crystal, symmetry, theory, N(E) within ~0.2 eV of EF [states/eV per atom]
PbWO3, Pm-3m, HSE12, 0.318